[r2SCAN molecular dynamics] bare Ge(111), with adatoms and rest atoms (2×2), recoil ejection of Ge from the surface, kick along the outward normal to the outermost Ge, 4 Ge-Ge bonds to the surface, 1.66 nm² cell at 0 K (remark: not checked against measurements): estimated outward kinetic energy of the ejected Ge atom after a recoil of 5.939 eV = 0.41 eV, estimated outward kinetic energy of the ejected Ge atom after a recoil of 7.18 eV = 1.90 eV